{"compound": "hydroxylated monoclinic HfO2(001) surface (7.6 bridging OH/nm²)", "system": "surface Hf atom (bonded to 6 O, and to O of the adsorbate; 1.1 Å below the adsorbate-free surface's top heavy atom) beside intact adsorbed MoO2Cl2, adsorption density 0.95 nm⁻²", "method": "PBEsol ΔSCF on r2SCAN+rVV10 geometries", "remark": "its lab check passed, but had no case like this; its calibration, in a metal, may not carry over; less sure for a transition metal in a compound", "Hf 4f7/2 BE (vs. E_vac of the adsorbate-free surface, one-point calibration to experiment) [eV]": 21.36}